DFT results

At the ωB97M-V/C-PCM//B3LYP-D4 level, the aqueous cleavage of the Si-O bond of Si(OH)2F-OSiH3 (a cluster model of SiO2) by F⁻ (1 further explicit water, etchant at 1 mol/L, associative path) (remark: this method missed its lab check; with so few waters the separated reactants lie too high, so the etchant seems too reactive) shows a Gibbs energy change ΔG for forming the prereaction complex from the separated reactants at 25 °C of -28.8 kJ/mol, a ΔG_TS1 relative to the sum of the isolated reactants (Si–F bond making, T = 25 °C) of -11.5 kJ/mol, a ΔG(INT) vs. separated reactants (adduct, 25 °C) of -39.0 kJ/mol, a free energy of the second transition state (Si–O bond breaking and hydrogen transfer) with respect to the isolated reactants at 25 °C of 19.0 kJ/mol and a Gibbs energy ΔG of the post-reactive complex relative to the reactants at infinite separation (25 °C) of -29.7 kJ/mol.